FeSn<sub>3</sub>P<sub>6</sub>O<sub>24</sub> (R3) was studied in r2SCAN+U, where its depth of the other spin channel's band edge below the valence band maximum equals 0.05 eV and its CBM offset between the two spin channels equals 4.64 eV.